First-principles data

Compound	Space group	Functional	Result
Ba2HTeO6	P1	r2SCAN	shortest H–O bond length 1.00 angstrom; shortest Te–O bond length 1.89 angstrom; shortest Ba–O bond length 2.69 angstrom
rhombohedral IrO12Yb6	#148	r2SCAN	shortest Ir–O bond length 1.95 angstrom; shortest Yb–O bond length 2.15 angstrom
monoclinic KLiPbSe2	#12	r2SCAN+rVV10	shortest Li–Se bond length 2.54 angstrom; shortest Pb–Se bond length 2.78 angstrom; shortest K–Se bond length 3.20 angstrom
tetragonal FePd3	#139	r2SCAN	shortest Fe–Pd bond length 2.71 angstrom; smallest palladium–palladium separation d_min 2.72 angstrom
K3LiNp2S6	C2/m	r2SCAN+rVV10	shortest Np–S bond length 2.71 angstrom; shortest Li–S bond length 2.81 angstrom; shortest K–S bond length 3.11 angstrom
tetragonal FePt12Zn3	#123	r2SCAN	shortest Fe–Pt bond length 2.73 angstrom; smallest platinum–platinum separation d_min 2.73 angstrom; shortest Pt–Zn bond length 2.74 angstrom
rhombohedral F6FrPu	#148	r2SCAN	shortest Pu–F bond length 2.06 angstrom; shortest Fr–F bond length 3.17 angstrom
monoclinic Ba2IN2	#15	r2SCAN+rVV10	smallest nitrogen–nitrogen separation d_min 1.29 angstrom; shortest Ba–N bond length 2.56 angstrom; shortest Ba–I bond length 3.57 angstrom
TiTa5Mn6	Cmmm	r2SCAN	shortest Ta–Mn bond length 2.61 angstrom; shortest Ti–Mn bond length 2.62 angstrom
cubic MgPt7	#225	r2SCAN	shortest Mg–Pt bond length 2.78 angstrom; smallest platinum–platinum separation d_min 2.78 angstrom
Ti3CuC	Pm-3m	r2SCAN	shortest Ti–C bond length 2.06 angstrom; shortest Ti–Cu bond length 2.91 angstrom
tetragonal Mg5PdPt4	#123	r2SCAN	shortest Mg–Pt bond length 2.72 angstrom; shortest Mg–Pd bond length 2.74 angstrom